| Formula | Symmetry | Case | Functional | Electron affinity [eV] |
|---|---|---|---|---|
| KPF6 | R-3 | (11-20) surface, 14.6 Å film | r2SCAN+D3(BJ)-ATM | 1.11 |
| CSc2Se(11-20) | R3m | 5.6-Å-thick slab | optB86b-vdW | 3.16 |